Computed values

- alpha-germanium, substitutional Mn, at the measured lattice, charge -2, spin 5/2, about Td symmetry, nucleus: Ge with 4 Ge at 2.43 to 2.46 Å, 3.99 Å from the atom with the most spin, mean of 12 alike: DD-PBE0 on HSE06 geometries net spin on the atom (in its Voronoi cell) 0.017 electrons
- gas-phase ligand exchange TiCpCl3 + Al(CH3)3 → Ti(CH3)Cl3 + Al(CH3)2Cp: PBE0-D3(BJ)//ωB97X-D3(BJ) (remark: not checked against measurements) reaction enthalpy at 298 K 97.0 kJ/mol
- diffusion of the interstitial C along the Σ11 (113)[1-10] symmetric tilt grain boundary in fluorite NiSi2: r2SCAN meta-GGA (remark: not checked against measurements; some host atoms leave their sites in the lowest form) migration barrier (along [1-10]) 1.71 eV, migration barrier (along [33-2]) 1.89 eV, migration barrier in the easiest direction minus the bulk's 1.15 eV, migration barrier in the easiest direction minus the bulk's, plus the segregation energy -1.03 eV
- monoclinic hafnium oxide, Sn–Ti defect pair (Sn$_\text{Hf}$–Ti$_\text{Hf}$), charge -1, spin 1/2, about C1 symmetry, nucleus: O with 1 Hf at 2.01 Å, 1 Ti at 2.04 Å and 1 Sn at 2.08 Å, 2.04 Å from the atom with the most spin: r²SCAN on HSE06 geometries quadrupole coupling eQVzz/h of ¹⁷O 1.73 MHz, net spin on the atom (in its Voronoi cell) 0.013 electrons
- cyclo[CH(SiI)CHCHCHCH](ads) → cyclo[CH(Si)CHCHCHCH](ads) + I(ads) on Si-terminated ZrSi$_{2}$(021), axes ordered c < a < b: RPBE//rev-vdW-DF2 activation barrier from the adsorbed reactant 0.05 eV
- amorphous In-Ga-Zn-O (In:Ga:Zn = 2:1:2), O atom (bonded to 1 In, 1 Ga and 1 Zn; 3.00 Å from the defect) at an O vacancy holding two H (charge +2; as one H on metal and a hydroxyl; the missing O was bonded to 1 In, 1 Ga and 1 Zn; nearest metals Ga at 1.7 Å, In at 2.3 Å, Zn at 2.4 Å, In at 3.3 Å and Zn at 3.4 Å): r2SCAN meta-GGA (remark: not checked against measurements; a learned potential made the glass; without the cell's charged background, about 0.2 eV higher per unit of positive charge; with the core hole its sign may differ) initial-state O 1s binding-energy shift (relative to its element's mean in the defect-free film) -0.50 eV, initial-state O 1s binding-energy shift (relative to the same atom without the defect) -0.29 eV
- the reactant complex of the gas-phase abstraction Ni(tmeda)Cl2 + F → Ni(CH3N(CH2)CH2CH2N(CH3)CH3)Cl2 + HF, doublet; tmeda: tetramethylethylenediamine: PBE0-D3(BJ)//ωB97X-D3(BJ) (remark: not checked against measurements; spin-contaminated) enthalpy at 298 K relative to the separated reactants -185.0 kJ/mol
- wurtzite gallium nitride, Be–Ca defect pair (Be$_\text{Ga}$–Ca$_\text{Ga}$), N↑ − N↓ equivalent to 1 μB at q = +1 and 0 μB at q = 0: DD-r²SCAN (remark: such barriers missed their lab check, and real ones can be far lower) classical capture barrier from the configuration-coordinate curves (electron capture at charge +1) 1.01 eV